[r2SCAN] rhombohedral PtAgBi6(11-20) surface (R-3), 7.0 Å thick film: work function Φ = 4.2 eV
[PBEsol] MgAgCu (P4/nmm), (100) surface, 7.6 Å film: work function Φ = 4.0 eV
[PBEsol] Ba3Au4Cu2 (C2/m), (010) surface, 9.2 Å film: work function Φ = 3.0 eV
[PBEsol] orthorhombic Ti2ZnGe3(010) surface (Amm2), 9.1 Å thick film: work function Φ = 4.6 eV